First-principles data

Formula; Symmetry; Functional; Remark; Formation energy [eV per atom]
HfSn3O8 (hafnium tin oxide); C2; vdW-DF; doubtful: it relaxed to a cell whose proportions differ from the given one's by over 8%; -1.8
Pd-Au-Sn compound PdAuSn8; C222; PBEsol; -; -0.2